Simulation summary

InAg3Li4S4 (P-43m) was studied in MS2, where its calculated minimum direct band gap equals 1.204 eV.

Ba2PbSnO6 (P4/mmm) was studied in SevenNet-0 (machine-learned potential), where its E_form equals -1.97 eV/atom.